When a Ge dangling bond back-bonded to three O atoms near the GeO2/Ge(110) interface (2.0 Å deep in a-GeO2, measured from interface 2) is calculated with HSE06 hybrid DFT (remark: one site in one model; shallow levels aren't counted), the q(E_F = E_VBM), Ge is 0.00 e and the q at E_F = E_CBM of Ge is -1 e.